Computed values

Q: What does DFT-PBEsol give for a neutral Ni vacancy (next to 1 Ge and 11 Ni) in Ni8Ge (space group I4/mmm) (27-atom cell, Ge-rich)?
A: The formation energy is 1.56 eV.

Task: estimate the MACE-MPA-0+D3(BJ) (machine-learned potential) result for a neutral O vacancy (next to 2 Ti) in Pb2ZrTiO6 (space group P4mm) (30-atom cell, from the pure elements).
Answer: formation energy 4.83 eV

Task: estimate the PET-OMat-S (machine-learned potential) result for a neutral Mo vacancy (15-fold site) in Mo4Cr3 (space group P6/mmm) (28-atom cell, Cr-rich).
Answer: formation energy 3.52 eV

Q: What does DFT (r2SCAN) give for the neutral point defect Rh_Mn in cubic HfMnIrRh (space group No. 216) (32-atom simulation cell, with respect to the elemental phases)?
A: The formation energy is 1.63 eV.

Q: What does DFT (r2SCAN) give for a neutral Hf-on-V antisite in Hf2VN3 (space group P-3m1) (24-atom cell, from the pure elements) (remark: doubtful)?
A: The formation energy is -1.48 eV.

Task: estimate the MACE-MPA-0 (machine-learned potential) result for the neutral point defect Nᵢ in trigonal CaPdIn (space group No. 157) (27-atom simulation cell, with respect to the elemental phases).
Answer: formation energy 0.65 eV

Task: estimate the DFT-PBEsol result for the neutral point defect Rbᵢ in trigonal RbNaHgF₆ (space group No. 149) (27-atom simulation cell, with respect to the elemental phases).
Answer: formation energy -5.11 eV

Q: What does PET-OMat-S (machine-learned potential) give for the neutral point defect Va_K in orthorhombic ordered Cs₀.₇₅K₀.₂₅Cl (space group No. 65) (32-atom simulation cell, with respect to the elemental phases)?
A: The formation energy is 2.96 eV.

Q: What does DFT (r2SCAN) give for the neutral point defect Va_Ni in monoclinic PdNi₂Se₂ (space group No. 12) (40-atom simulation cell, with respect to the elemental phases)?
A: The formation energy is 0.47 eV.

Q: What does PET-OMat-S (machine-learned potential) give for the neutral point defect Va_La in tetragonal La₂CrIr₃P₄ (space group No. 115) (30-atom simulation cell, with respect to the elemental phases) (remark: not the ground state)?
A: The formation energy is 4.35 eV.

Q: What does DFT (r2SCAN) give for a neutral Pt vacancy (site 1 of 4) in Ca2ScPt7P3 (space group I-4m2) (26-atom cell, from the pure elements)?
A: The formation energy is 2.26 eV.

Task: estimate the r2SCAN+D3(BJ)-ATM+SOC result for a neutral Ag vacancy (site 3 of 4) in Ag2In (space group P-6m2) (48-atom cell, Ag-rich) (remark: doubtful: it includes the strain energy of another functional's geometry).
Answer: formation energy 1.12 eV

Task: estimate the DFT-PBEsol result for the neutral point defect Cᵢ in tetragonal TiTe (space group No. 109) (Ti-rich limit, 36-atom supercell).
Answer: formation energy 2.19 eV

Q: What does MS1 give for the neutral point defect Va_S (site 1 of 3) in orthorhombic Pb₄Sn₂S₃Se₃ (space group No. 25) (24-atom simulation cell, with respect to the elemental phases)?
A: The formation energy is 2.05 eV.

Task: estimate the PET-OMat-S (machine-learned potential) result for a neutral Cr vacancy in MgMnCr4Se8 (space group F-43m) (28-atom cell, from the pure elements).
Answer: formation energy 2.42 eV

Q: What does hybrid DFT (HSE06) give for the neutral point defect Va_Cl (site 2 of 3) in monoclinic SnCl₂ (space group No. 12) (Cl-rich limit, 27-atom supercell) (remark: doubtful: it includes the strain energy of another functional's geometry)?
A: The formation energy is 2.59 eV.